[r²SCAN-D4//ωB97X-D3(BJ)] the gas-phase ion-pair formation e⁻ + Se(vinyl)2 → Se(vinyl)⁻ + C2H3⁺ + e⁻ (remark: not checked against measurements): thermochemical threshold Eth(0 K) = 9.57 eV